Within r2SCAN+rVV10, orthorhombic S4SnZr (space group Pmn21) is found to have a ΔE_f of -1.2 eV/atom.
Within r2SCAN meta-GGA, a neutral N vacancy (next to 5 Mo and 1 Ti) in orthorhombic Mo3N4Ti5 (space group Pmm2) (24-atom supercell) is found to have an average outward displacement of the defect's nearest neighbors of -0.071 Å and a displacement d_max of the most displaced host atom of 0.296 Å.
Within r2SCAN meta-GGA, a neutral Ir-on-B antisite in orthorhombic B2Ir3 (space group Fdd2) (30-atom cell, Ir-rich growth conditions) (remark: doubtful) is found to have a defect formation enthalpy ΔH_f of 4.3 eV.
Within PET-OMat-S (machine-learned potential), a neutral B vacancy in tetragonal B2Mn3 (space group P4/mbm) (40-atom cell, Mn-rich growth conditions) is found to have a defect formation enthalpy ΔH_f of 0.7 eV.